First-principles data

Crystal	Space group	System	Method	(110) out-of-plane strain [%]
MgZnO2	P4/mmm	+2.4% biaxial strain in the (110) plane	PBEsol	-1.960
MoSi2-type Al₂Os	-	(110) in-plane biaxial strain of -1%	PBEsol	0.489